DFT results

r²SCAN run on ZnSnP2 (P-3m1) finished: magnetic moment = 0.0 Bohr magnetons per atom